compound	space group	system	functional	remark	result
ferroelectric orthorhombic HfO2	-	La incorporated on the Hf sublattice (LaHf), charge +2, spin 3/2, about C1 symmetry, nucleus: O with 2 Hf at 2.09 to 2.10 Å, 1 O at 2.26 Å and 1 La at 2.44 Å, 4.39 Å from the atom with the most spin	DD-PBE0 on HSE06 geometries	a lower, rearranged state exists; the ground state is unsure; the defect's images may have set the spin's place; the electron may be partly the host's own	¹⁷O isotropic hyperfine coupling constant -18.0 MHz; anisotropic ¹⁷O hyperfine coupling constant b (A∥ = a + 2b) -24.0 MHz; ¹⁷O quadrupole coupling constant -7.35 MHz; atomic spin population (Voronoi partitioning) 0.453 electrons
monoclinic ZrO2	-	La-vacancy pair (LaZr–VO), charge -2, spin 1/2, on the O site with 3 Zr at a mean 2.09 Å, about C1 symmetry, nucleus: O with 4 Zr at 2.11 to 2.46 Å, 2.46 Å from the atom with the most spin	PBEsol on HSE06 geometries	-	¹⁷O isotropic hyperfine coupling constant -5.46 MHz; anisotropic ¹⁷O hyperfine coupling constant b (A∥ = a + 2b) -1.01 MHz; ¹⁷O quadrupole coupling constant -0.96 MHz; atomic spin population (Voronoi partitioning) 0.010 electrons
alpha-Al2O3	-	Ga-Ga pair (GaAl–GaAl), charge +1, spin 1/2, about C1 symmetry, nucleus: O with 2 Al at 1.86 to 1.91 Å and 1 Ga at 2.15 Å, with the most spin	DD-PBE0 on HSE06 geometries	-	¹⁷O isotropic hyperfine coupling constant -55.1 MHz; anisotropic ¹⁷O hyperfine coupling constant b (A∥ = a + 2b) -110 MHz; ¹⁷O quadrupole coupling constant -12.3 MHz; atomic spin population (Voronoi partitioning) 0.704 electrons
β-Ga2O3	C2/m	In on Ga's site next to S on O's site, charge +1, spin 1/2, on the O site with 3 Ga at a mean 1.91 Å and the Ga site with 6 O at a mean 2.00 Å, about C1 symmetry, nucleus: O with 3 Ga at 1.88 to 2.06 Å and 1 In at 2.18 Å, 3.05 Å from the atom with the most spin	DFT-HSE06	this charge is never the stable one	¹⁷O isotropic hyperfine coupling constant -11.5 MHz; anisotropic ¹⁷O hyperfine coupling constant b (A∥ = a + 2b) -4.34 MHz; ¹⁷O quadrupole coupling constant -2.15 MHz; quadrupole asymmetry parameter 0.30; atomic spin population (Voronoi partitioning) 0.025 electrons; site-projected net spin of s character (PAW sphere) 0.001 electrons
MgO	Fm-3m	Ga-vacancy pair (GaMg–VMg), charge +2, spin 3/2, about C2v symmetry, nucleus: O with 6 Mg at 2.07 to 2.16 Å, 2.93 Å from the atom with the most spin, mean of 4 alike	PBEsol on HSE06 geometries	-	¹⁷O isotropic hyperfine coupling constant -0.48 MHz; anisotropic ¹⁷O hyperfine coupling constant b (A∥ = a + 2b) -2.27 MHz; ¹⁷O quadrupole coupling constant -0.76 MHz; atomic spin population (Voronoi partitioning) 0.045 electrons